With r2SCAN, we obtain for MgAl2O4 (space group Fd-3m) (spinel structure, in shear on (111) along [-1-12], other stresses relaxed) a lowest phonon frequency on a small supercell's q-grid at shear strain γ = 17.5% (zone-center acoustic modes omitted, negative for an unstable mode) of 3.81 THz and a lowest phonon frequency on a small supercell's q-grid at shear strain γ = 21% (zone-center acoustic modes omitted, negative for an unstable mode) of 2.94 THz.